{"compound": "Si5C4Ge", "space_group": "I-4", "method": "r2SCAN", "lowest optical phonon at the zone centre (negative if imaginary) [cm⁻¹]": 233.7, "mean lattice thermal conductivity at 300 K [W/(m K)]": 100.8, "lattice thermal conductivity across the c axis at 300 K [W/(m K)]": 100.1, "lattice thermal conductivity along the c axis at 300 K [W/(m K)]": 102.1, "mean lattice thermal conductivity at 300 K with a single isotope of each element [W/(m K)]": 115.3}
{"compound": "ZrCuSn", "space_group": "P63mc", "method": "HSE06", "lowest optical phonon at the zone centre (negative if imaginary) [cm⁻¹]": 81.57}
{"compound": "TaSe2", "space_group": "R-3m", "system": "shear strain of +1.12% between the [1-100] and [11-20] directions", "method": "HSE06+D3(BJ)", "lowest optical phonon at the zone centre (negative if imaginary) [cm⁻¹]": 159.0}
{"compound": "palladosilicide (Pd2Si)", "method": "r2SCAN", "lowest optical phonon at the zone centre (negative if imaginary) [cm⁻¹]": 36.37}
{"compound": "LiSrP", "space_group": "R-3m", "method": "PBEsol", "lowest optical phonon at the zone centre (negative if imaginary) [cm⁻¹]": 53.84, "mean lattice thermal conductivity at 300 K [W/(m K)]": 5.484, "lattice thermal conductivity across the c axis at 300 K [W/(m K)]": 6.468, "lattice thermal conductivity along the c axis at 300 K [W/(m K)]": 3.516, "mean lattice thermal conductivity at 300 K with a single isotope of each element [W/(m K)]": 5.518}
{"compound": "RbK2InCl4", "space_group": "P2/m", "method": "PET-OMAD-S (machine-learned potential)", "lowest optical phonon at the zone centre (negative if imaginary) [cm⁻¹]": 33.61}
{"compound": "MgLaAg2Cu2", "space_group": "P-3m1", "system": "cell parameters taken from MgLaAg2Zn2", "method": "PBEsol", "lowest optical phonon at the zone centre (negative if imaginary) [cm⁻¹]": 60.78}
{"compound": "LiZrRuSb", "space_group": "F-43m", "method": "SevenNet-0+D3(BJ) (machine-learned potential)", "lowest optical phonon at the zone centre (negative if imaginary) [cm⁻¹]": 112.3}
{"compound": "rhombohedral BS", "method": "r2SCAN+rVV10", "lowest optical phonon at the zone centre (negative if imaginary) [cm⁻¹]": 211.0, "mean lattice thermal conductivity at 300 K [W/(m K)]": 146.2, "lattice thermal conductivity across the c axis at 300 K [W/(m K)]": 216.5, "lattice thermal conductivity along the c axis at 300 K [W/(m K)]": 5.451, "mean lattice thermal conductivity at 300 K with a single isotope of each element [W/(m K)]": 162.3}
{"compound": "AgAuCdGeTe4", "space_group": "I-4", "method": "LDA", "lowest optical phonon at the zone centre (negative if imaginary) [cm⁻¹]": 14.40}
{"compound": "NbPt", "space_group": "P4/mmm", "method": "AM05", "lowest optical phonon at the zone centre (negative if imaginary) [cm⁻¹]": 146.0}
{"compound": "Mg7S2Se3Te2", "space_group": "R3m", "system": "+1% biaxial strain parallel to (0001)", "method": "r2SCAN", "lowest optical phonon at the zone centre (negative if imaginary) [cm⁻¹]": 25.84}
{"compound": "V4C", "space_group": "I41/amd", "method": "PBEsol", "lowest optical phonon at the zone centre (negative if imaginary) [cm⁻¹]": 77.71}
{"compound": "Si5GeSn4", "space_group": "I-4m2", "system": "at a pressure of 8 GPa", "method": "GFN1-xTB (tight binding)", "lowest optical phonon at the zone centre (negative if imaginary) [cm⁻¹]": -63.78}
{"compound": "In3Ga4P6As", "space_group": "R3m", "system": "(0001)-plane biaxial strain: +3%, cell clamped out of plane", "method": "r2SCAN", "lowest optical phonon at the zone centre (negative if imaginary) [cm⁻¹]": 36.53}
{"compound": "RbLiPdF6", "space_group": "P312", "method": "r2SCAN+D3(BJ)-ATM", "lowest optical phonon at the zone centre (negative if imaginary) [cm⁻¹]": 64.86, "mean electronic relative permittivity": 2.253, "long-wavelength refractive index (mean over directions)": 1.501, "birefringence (extraordinary less ordinary index)": -0.054}